With ωB97M-V//ωB97X-D3(BJ), we obtain for the gas-phase dissociative ionization e⁻ + InMe2(O2CH) → InMe(O2CH) + CH3⁺ + 2 e⁻ (remark: not checked against measurements) a reaction threshold energy from thermochemistry at 0 K of 12.55 eV.

With r²SCAN-D4//ωB97X-D3(BJ), we obtain for the F-loss channel forming Mo(CF$_3$)F$_4$⁻ in DEA to gaseous Mo(CF$_3$)F$_5$ (remark: not checked against measurements) a reaction threshold energy from thermochemistry at 0 K of 0.51 eV.

With PBE0-D3(BJ)//ωB97X-D3(BJ), we obtain for the gas-phase ion-pair formation e⁻ + Ni(EtCp)(OH) → Ni(EtCp)⁺ + OH⁻ + e⁻ (remark: not checked against measurements; a ground state's spin is unsure) a reaction threshold energy from thermochemistry at 0 K of 9.03 eV.

Calculations on the F-loss channel forming TeF$_2$⁻ in DEA to gaseous TeF$_3$ with B2GP-PLYP-D3(BJ)//ωB97X-D3(BJ) (remark: not checked against measurements) yield a reaction threshold energy from thermochemistry at 0 K of 0.95 eV.

With B2GP-PLYP-D3(BJ)//ωB97X-D3(BJ), we obtain for the gas-phase dissociative ionization e⁻ + GaMe3(CO) → GaMe2(CO)⁺ + CH3 + 2 e⁻ (remark: not checked against measurements) a reaction threshold energy from thermochemistry at 0 K of 8.79 eV.

With r²SCAN-D4//ωB97X-D3(BJ), we obtain for the gas-phase dissociative electron attachment e⁻ + EtCHO → CH2CHO + CH3⁻ (parent molecule: propanal) (remark: not checked against measurements) a reaction threshold energy from thermochemistry at 0 K of 3.29 eV.

With r²SCAN-D4//ωB97X-D3(BJ), we obtain for the gas-phase reaction e + InOBr → InBr + O⁺ + 2e (remark: not checked against measurements) a reaction threshold energy from thermochemistry at 0 K of 16.11 eV.

With PBE0-D3(BJ)//ωB97X-D3(BJ), we obtain for the gas-phase dissociative electron attachment e⁻ + SnCl3(SMe) → SnCl2(SMe) + Cl⁻ (remark: not checked against measurements) a reaction threshold energy from thermochemistry at 0 K of -0.02 eV.

With B2GP-PLYP-D3(BJ)//ωB97X-D3(BJ), we obtain for the gas-phase dissociative electron attachment e⁻ + WF5(NHtBu) → WF4(NHtBu) + F⁻ (remark: not checked against measurements) a reaction threshold energy from thermochemistry at 0 K of 1.06 eV.

Calculations on the gas-phase dissociative electron attachment e⁻ + SiH2MeCl → SiHMeCl + H⁻ with CCSD(T)//ωB97X-D3(BJ) (remark: not checked against measurements) yield a reaction threshold energy from thermochemistry at 0 K of 3.23 eV.

Calculations on the Cl-loss channel forming Ir(OH)⁻ in DEA to gaseous IrCl(OH) with r²SCAN-D4//ωB97X-D3(BJ) (remark: not checked against measurements; a ground state's spin is unsure) yield a reaction threshold energy from thermochemistry at 0 K of 2.89 eV.

With ωB97M-V//ωB97X-D3(BJ), we obtain for the gas-phase dissociative electron attachment e⁻ + GaCl2(NMe2) → GaCl(NMe2)⁻ + Cl (remark: not checked against measurements) a reaction threshold energy from thermochemistry at 0 K of 1.96 eV.